First-principles data

first TS of Al-N cleavage (AlN cluster model Al(OH)F(H2O)-NHAl(OH)2(H2O), etchant HF with H3O⁺, aqueous), 3 further explicit waters, etchant at 1 mol/L, its parts already together, a path on which the metal first binds the new group; at this point: Al-F forms by B3LYP-D4/C-PCM -> Al-N distance (bond to the leaving group) 1.906 Å, magnitude of the imaginary frequency 44 cm-1, Al-F distance (forming bond) 2.801 Å, angle between the forming bond and the bond to the leaving group 76 degrees